With HSE06, we obtain for a vanadium-on-In substitution in bixbyite indium(III) oxide [Ia-3] (charge 0, spin 1, on the In site with 6 O at a mean 2.19 Å, about C2 symmetry, nucleus: In with 6 O at 2.18 to 2.22 Å, 3.8 Å from the atom with the most spin, mean of 2 alike) a NQCC of ¹¹⁵In of 149 MHz, an EFG asymmetry (V_xx − V_yy)/V_zz of 0.30, a local spin population from Voronoi analysis of 0.001 electrons and a local s-channel spin population (PAW-sphere projection) of 0.001 electrons.